{"formula": "reaction 2 Ni(PF3)4(g) + 3 Al(C2H5)3(g) → Ni2Al3(s) + 8 PF3(g) + 9 C2H4(g) + 9/2 H2(g)", "xc": "optB88-vdW//rev-vdW-DF2", "remark": "this method missed its lab check, putting depositions too far uphill", "reaction energy without zero-point or thermal corrections [eV]": 8.80, "ΔrG at 200 °C, pi = 1 bar for every gas [eV]": -3.87, "ΔrG at 300 °C, pi = 1 bar for every gas [eV]": -6.14, "ΔrG at 400 °C, pi = 1 bar for every gas [eV]": -8.38}
{"formula": "SiO2 on pseudomorphic Si0.5Ge0.5(001) with the in-plane lattice constant of Si", "case": "Si dangling bond (backed by two Si and one Ge, a centre of the Pb family) with added F near the interface, z = 0.9 Å into Si0.5Ge0.5, with z = 0 at interface 1", "xc": "HISS", "remark": "one site in one model; the site was built around H, so may be tight; a lower structure may be missing; not checked against measurements", "fluorine binding energy (positive when bound, relative to the free atom) for a charge-conserving reaction at q = 0 [eV]": 5.73, "F binding energy Eb (free-atom reference, EF at the Si0.5Ge0.5 VBM, positive = bound) [eV]": 5.73, "F binding energy Eb (free-atom reference, positive if bound, EF at Si0.5Ge0.5 midgap) [eV]": 5.73, "energy released on binding a free F atom with the Fermi level at the bottom of the Si0.5Ge0.5 conduction band [eV]": 5.37}
{"formula": "hexagonal tantalum disilicide (TaSi2)", "sg": "P6_222, hexagonal", "case": "C40-type structure, fully relaxed shear deformation in the (0001)[-12-10] system", "xc": "DFT (PBEsol)", "τ_true(γ = 1.4%) [GPa]": 1.97, "τ_true(γ = 3.5%) [GPa]": 4.89, "τ_true(γ = 7%) [GPa]": 9.62, "τ_true(γ = 10.5%) [GPa]": 14.0, "τ_true(γ = 14%) [GPa]": 17.6, "τ_true(γ = 17.5%) [GPa]": 20.1}
{"formula": "beta-gallia", "case": "S_{O}-Zn_{Ga}, charge: 0 e, spin: 1/2, sites: Ga (CN 4, avg. Ga–O 1.84 Å) and O (CN 3, avg. O–Ga 1.91 Å), point group: ~Cs", "xc": "r2SCAN on HSE06 geometries", "remark": "this charge is never the stable one", "summed spin population Σρ(Ga) [electrons]": -0.01, "summed spin population Σρ(O) [electrons]": 0.31, "summed spin population Σρ(S) [electrons]": 0.67, "summed spin population Σρ(Zn) [electrons]": 0.03}
{"formula": "bare α-quartz SiO2(0001) surface closed by Si–O–Si bridges", "case": "Cl atom (bonded to Al) of intact adsorbed AlMe2Cl, areal coverage of 0.70 per square nanometer", "xc": "r2SCAN ΔSCF on r2SCAN+rVV10 geometries", "remark": "not checked against measurements", "Cl 2p3/2 core-level shift vs. gas-phase dimethylaluminum chloride (Cl bonded to Al) [eV]": -1.34, "initial-state part of the Cl 2p3/2 shift (relative to Cl bonded to Al in gaseous AlMe2Cl) [eV]": -0.58, "final-state (screening) part of the Cl 2p3/2 shift (relative to Cl bonded to Al in gaseous AlMe2Cl) [eV]": -0.76}
{"formula": "a free-standing (112) film of 8 cation layers cut from tetragonal (P42/nmc) HfO2", "case": "indexed on a 3.6 × 3.6 × 5.2 Å cell, with 2 H2O taken up on each face per 36 Å² cell", "xc": "r2SCAN+rVV10", "remark": "not checked against measurements; it may have no barrier to the lower form; sensitive to the arrangement of H; only metastable; the k-mesh can miss a band edge", "average ionization potential of the two surfaces [eV]": 6.97, "mean electron affinity of the two faces [eV]": 1.62, "theoretical bandgap (counting any surface states) [eV]": 5.35}
{"formula": "hafnon (hafnium orthosilicate)", "case": "Sb_{Hf}, net magnetization 1 μB (q = -4), 0 μB (q = -5)", "xc": "DD-r2SCAN", "remark": "one charge is never the lowest (negative U); it has rearranged away from the named sites; an unsure charge correction; such values missed their lab check", "Franck–Condon shift dFC in charge state -4, from the geometry of charge state -5 [eV]": 1.29, "Huang–Rhys factor S for relaxation in charge state -4 from the geometry of charge state -5": 36, "ħΩ (charge -4, -4/-5 configuration coordinate) [meV]": 30, "Franck–Condon shift dFC in charge state -5, from the geometry of charge state -4 [eV]": 1.28, "Huang–Rhys factor S for relaxation in charge state -5 from the geometry of charge state -4": 35, "ħΩ (charge -5, -4/-5 configuration coordinate) [meV]": 31}
{"formula": "beta-Si3N4", "sg": "P63/m", "case": "Ag on Si's site, charge -2, spin 1/2, about Cs symmetry, nucleus: N with 2 Si at 1.63 to 1.64 Å and 1 Ag at 2.09 Å, 2.09 Å from the atom with the most spin, mean of 2 alike", "xc": "HSE06 hybrid DFT", "spin-up minus spin-down p occupation in the atom's PAW sphere [electrons]": 0.029}
{"formula": "fluorinated α-Al2O3(0001), with 10.2 F per nm²", "case": "top Al atom (originally bonded to 3 F and 3 O) carrying 2 hfac (the surface has 2 F fewer), in a rebuilt form of the surface, 1.37 nm² cell", "xc": "r2SCAN+rVV10", "remark": "a state may be metastable; the surface has many rebuilt forms, and lower ones may exist", "outward shift of the Al atom [angstrom]": 0.01}
{"formula": "the reaction Ni(dmap)2(g) + Al(CH3CH(CH2)CH3)3(g) → NiAl(s) + 2 CH3N(CH3)CH2C(CH3)O(g) + 3 CH3C(CH2)CH3(g) + 5/2 H2(g)", "case": "dmap: 1-dimethylamino-2-propoxide", "xc": "ωB97M(2) with measured sublimation enthalpies and rev-vdW-DF2's formation energy of the solid", "remark": "the same calculation in ωB97M-V missed its lab check", "enthalpy of reaction at 298 K [eV]": 2.38}
{"formula": "Sc-decorated Σ3 (112)[1-10] coherent twin boundary of bcc Mo", "case": "occupying Mo lattice sites, 2.74 solutes per nm²", "xc": "r2SCAN + Landauer transport", "remark": "this method missed its lab check on pure metals' clean boundaries; the solute hardly binds there; the solute's site lies off the boundary plane; may not be converged", "ΔRA relative to the clean boundary [fΩ m²]": 0.176, "Sharvin-corrected specific resistance [fΩ m²]": 0.836, "mean electron reflectance [%]": 50.1, "Landauer–Büttiker conductance per unit area [×10¹⁵ S/m²]": 0.5986}
{"formula": "Se-site-doped ZnSe (F-43m) with 6.9×10²⁰ Br atoms per cm³ (3.12% of that sublattice)", "case": "regular array of uncharged dopant atoms, r2SCAN-optimized cell of the undoped host, site point group -43m", "xc": "r2SCAN meta-GGA", "remark": "not checked against measurements", "mean radius R1 of the first coordination shell of Br [angstrom]": 2.680, "distance of Br from the ideal lattice position [angstrom]": 0.00, "mean nearest-neighbour distance at the substitution site in the pristine host [angstrom]": 2.454}